At the r2SCAN level, In₄N₂AsSb (P4̄m2, #115) (uniaxial strain ε = +1% along [100]) shows an average volume per atom of 22.7 Å3/atom.
At the PBEsol level, Ti2W2Co2NiPt (Cmmm) (+1% biaxial strain in the (001) plane) shows an average volume per atom of 13.3 Å3/atom.
At the HSE06 level, Tl₂CdZnF₆ (Fm3̄m, #225) shows an average volume per atom of 16.0 Å3/atom.
According to PET-OMAD-S (machine-learned potential), TiW₃ (Immm, #71) has an average volume per atom of 15.6 Å3/atom.
At the PBEsol level, Rb₂NaNbO₄ (I4̄2m, #121) shows an average volume per atom of 20.7 Å3/atom.
According to r2SCAN+D3(BJ), SbAs₅S₃Se₆ (Cm, #8) (uniaxial strain ε = +3% along [100]) has an average volume per atom of 23.6 Å3/atom.
At the HSE06 level, Hg2Zn3S5 (R3m) (-3% uniaxial strain along [1-100]) shows an average volume per atom of 22.0 Å3/atom.
At the rVV10 level, Cr₃HfCN₃ (P4/mmm, #123) shows an average volume per atom of 10.2 Å3/atom.
According to MACE-MPA-0 (machine-learned potential), Ni3AgSn2Sb (Cm) (+1.5% biaxial strain in the (100) plane) has an average volume per atom of 18.0 Å3/atom.
According to EAM (force field), WPt7 (I4/mmm) has an average volume per atom of 15.4 Å3/atom.
According to r2SCAN, Lu₂AlNbO₇ (Cm, #8) (-0.8% equibiaxial strain in (001)) has an average volume per atom of 14.1 Å3/atom.
At the rVV10 level, Ta₂Sn₂S₇Se (P3m1, #156) (pressure: 2 GPa) shows an average volume per atom of 21.1 Å3/atom.